Computed values

At the r²SCAN+rVV10 level, single-layer GeSe with the SnS-type structure (at +4% biaxial strain, relaxed from a polar start) (remark: not checked against measurements) shows an armchair lattice constant of 4.800 angstrom, a zigzag-direction cell parameter of 3.923 angstrom, a geometric thickness (between the outermost planes of atomic centers) of 2.58 angstrom, a polar metal displacement (armchair direction) of 0.696 angstrom, a 2D polarisation P_∥ parallel to the layer of 472 pC/m and a Z_eff per metal atom over its polar displacement of 4.0 e.